Simulation summary

Calculations on Pt_Ti in rutile TiO2 (charge +1, spin 1/2, about C1 symmetry, nucleus: O with 2 Ti at 1.94 to 2.02 Å and 1 Pt at 1.97 Å, 2.76 Å from the atom with the most spin) with HSE yield a ¹⁷O isotropic hyperfine coupling constant of 0.06 MHz, a ¹⁷O anisotropic HFCC A_aniso (A∥ = A_iso + 2A_aniso) of -3.49 MHz, an oxygen-17 quadrupole coupling constant (QCC) of -6.99 MHz, a quadrupolar asymmetry parameter ηQ of 0.36, an atomic spin population (Voronoi partitioning) of 0.018 electrons and a p-orbital spin population in the atom's PAW sphere of 0.014 electrons. With HSE, we obtain for the Ga_Zr–V_O complex in monoclinic ZrO2 (charge 0, spin 1/2, on the O site with 3 Zr at a mean 2.09 Å, about C1 symmetry, nucleus: O with 3 Zr at 2.06 to 2.17 Å, 4.58 Å from the atom with the most spin) (remark: this charge is never the stable one) a ¹⁷O isotropic hyperfine coupling constant of -11.6 MHz, a ¹⁷O anisotropic HFCC A_aniso (A∥ = A_iso + 2A_aniso) of -4.90 MHz, an oxygen-17 quadrupole coupling constant (QCC) of 1.70 MHz, a quadrupolar asymmetry parameter ηQ of 0.26, an atomic spin population (Voronoi partitioning) of 0.056 electrons and an integrated s spin density inside the atomic PAW sphere of 0.001 electrons. With r2SCAN on HSE06 geometries, we obtain for Hg_Hf in monoclinic HfO2 [P21/c] (charge -1, spin 1/2, about C1 symmetry, nucleus: O with 2 Hf at 2.01 to 2.07 Å and 1 Hg at 2.12 Å, 2.69 Å from the atom with the most spin) (remark: in a test radical the isotropic part was over 25% off the all-electron value) a ¹⁷O isotropic hyperfine coupling constant of -57.7 MHz and a ¹⁷O anisotropic HFCC A_aniso (A∥ = A_iso + 2A_aniso) of -33.9 MHz. Calculations on B on Si's site next to S on O's site in α-quartz SiO2 [P3221] (charge +2, spin 1/2, about C1 symmetry, nucleus: O with 2 Si at 1.62 Å, 2.83 Å from the atom with the most spin) with PBEsol on HSE06 geometries yield a ¹⁷O isotropic hyperfine coupling constant of -13.7 MHz, a ¹⁷O anisotropic HFCC A_aniso (A∥ = A_iso + 2A_aniso) of -5.88 MHz, an oxygen-17 quadrupole coupling constant (QCC) of -4.83 MHz and an atomic spin population (Voronoi partitioning) of 0.040 electrons. Calculations on the Al_Hf–Si_Hf complex in ordered Hf0.5Zr0.5O2 [Pc] (polar orthorhombic phase, Hf and Zr in alternate (001) planes, charge 0, spin 1/2, about C1 symmetry, nucleus: O with 2 Hf at 2.04 to 2.13 Å and 1 Zr at 2.15 Å, 4.85 Å from the atom with the most spin) with PBEsol on HSE06 geometries (remark: a lower, rearranged state exists) yield a ¹⁷O isotropic hyperfine coupling constant of -3.50 MHz, a ¹⁷O anisotropic HFCC A_aniso (A∥ = A_iso + 2A_aniso) of -5.38 MHz, an oxygen-17 quadrupole coupling constant (QCC) of 0.89 MHz and an atomic spin population (Voronoi partitioning) of 0.034 electrons. With HSE, we obtain for the Ag_Zn–Ga_Zn complex in zincite (ZnO) (charge +1, spin 1/2, about C1 symmetry, nucleus: O with 3 Zn at 1.94 to 1.99 Å and 1 Ag at 2.08 Å, 2.08 Å from the atom with the most spin) a ¹⁷O isotropic hyperfine coupling constant of -19.7 MHz, a ¹⁷O anisotropic HFCC A_aniso (A∥ = A_iso + 2A_aniso) of -23.1 MHz, an oxygen-17 quadrupole coupling constant (QCC) of -1.92 MHz, a quadrupolar asymmetry parameter ηQ of 0.31, an atomic spin population (Voronoi partitioning) of 0.136 electrons and an integrated s spin density inside the atomic PAW sphere of 0.003 electrons. Calculations on F on O's site next to Mg on Al's site in alpha-Al2O3 [R-3c] (charge -1, spin 1/2, about C1 symmetry, nucleus: O with 4 Al at 1.86 to 1.99 Å, 1.9 Å from the atom with the most spin) with PBEsol on HSE06 geometries (remark: this charge is never the stable one) yield a ¹⁷O isotropic hyperfine coupling constant of -69.9 MHz, a ¹⁷O anisotropic HFCC A_aniso (A∥ = A_iso + 2A_aniso) of -2.60 MHz, an oxygen-17 quadrupole coupling constant (QCC) of 2.34 MHz and an atomic spin population (Voronoi partitioning) of 0.028 electrons. Calculations on the Hf_Ge–N_O complex in hexagonal GeO2 (charge +1, spin 1, about C1 symmetry, nucleus: O with 1 Ge at 1.73 Å and 1 Hf at 1.90 Å, 2.88 Å from the atom with the most spin) with r2SCAN on HSE06 geometries (remark: in a test radical the isotropic part was over 25% off the all-electron value) yield a ¹⁷O isotropic hyperfine coupling constant of -1.35 MHz and a ¹⁷O anisotropic HFCC A_aniso (A∥ = A_iso + 2A_aniso) of -1.59 MHz. With r2SCAN on HSE06 geometries, we obtain for Zn on Mg's site in MgO [Fm-3m] (charge +1, spin 1/2, about D2h symmetry, nucleus: O with 1 Zn at 2.07 Å and 5 Mg at 2.11 to 2.16 Å, 2.9 Å from the atom with the most spin, mean of 2 alike) (remark: in a test radical the isotropic part was over 25% off the all-electron value) a ¹⁷O isotropic hyperfine coupling constant of -14.6 MHz and a ¹⁷O anisotropic HFCC A_aniso (A∥ = A_iso + 2A_aniso) of -16.6 MHz. With PBEsol on HSE06 geometries, we obtain for Ti on Ga's site next to a vacancy of Ga in β-Ga2O3 [C2/m] (charge +1, spin 1/2, on the Ga site with 4 O at a mean 1.84 Å and the Ga site with 4 O at a mean 1.84 Å, about C2 symmetry, nucleus: O with 2 Ga at 1.98 to 1.99 Å, with the most spin, mean of 2 alike) (remark: the ground state is unsure; may be spin-contaminated) a ¹⁷O isotropic hyperfine coupling constant of -24.7 MHz, a ¹⁷O anisotropic HFCC A_aniso (A∥ = A_iso + 2A_aniso) of -116 MHz, an oxygen-17 quadrupole coupling constant (QCC) of -11.9 MHz and an atomic spin population (Voronoi partitioning) of 0.805 electrons. With DD-PBE0 on HSE06 geometries, we obtain for Al_Y in C-type Y2O3 (charge -1, spin 1/2, on the Y site with 6 O at a mean 2.28 Å, about C1 symmetry, nucleus: O with 4 Y at 2.21 to 2.28 Å, 4.14 Å from the atom with the most spin) a ¹⁷O isotropic hyperfine coupling constant of -15.3 MHz, a ¹⁷O anisotropic HFCC A_aniso (A∥ = A_iso + 2A_aniso) of -3.06 MHz and an atomic spin population (Voronoi partitioning) of 0.064 electrons. Calculations on Fe_La in A-type La2O3 (charge +2, spin 7/2, about Cs symmetry, nucleus: O with 1 Fe at 1.91 Å and 3 La at 2.61 to 2.85 Å, 1.91 Å from the atom with the most spin) with DD-PBE0 on HSE06 geometries yield a ¹⁷O isotropic hyperfine coupling constant of -12.6 MHz, a ¹⁷O anisotropic HFCC A_aniso (A∥ = A_iso + 2A_aniso) of 2.22 MHz, an oxygen-17 quadrupole coupling constant (QCC) of 0.40 MHz and an atomic spin population (Voronoi partitioning) of 0.446 electrons. With r2SCAN on HSE06 geometries, we obtain for the F_O–V_O complex in HfSiO4 [I41/amd] (charge 0, spin 1/2, about Cs symmetry, nucleus: O with 1 Si at 1.63 Å and 2 Hf at 2.13 to 2.24 Å, 2.97 Å from the atom with the most spin) (remark: this charge is never the stable one; in a test radical the isotropic part was over 25% off the all-electron value) a ¹⁷O isotropic hyperfine coupling constant of -8.01 MHz and a ¹⁷O anisotropic HFCC A_aniso (A∥ = A_iso + 2A_aniso) of -1.43 MHz. Calculations on vanadium (V, which isn't a vacancy) on Ti's site in tetragonal SrTiO3 [I4/mcm] (charge -1, spin 1, about C1 symmetry, nucleus: O with 1 Ti at 1.85 Å, 1 V at 2.02 Å and 3 Sr at 2.64 to 2.76 Å, 2.02 Å from the atom with the most spin) with DD-PBE0 on HSE06 geometries (remark: some of the distortion may be the host's own) yield a ¹⁷O isotropic hyperfine coupling constant of 3.87 MHz, a ¹⁷O anisotropic HFCC A_aniso (A∥ = A_iso + 2A_aniso) of 0.47 MHz, an oxygen-17 quadrupole coupling constant (QCC) of -1.01 MHz and an atomic spin population (Voronoi partitioning) of 0.026 electrons.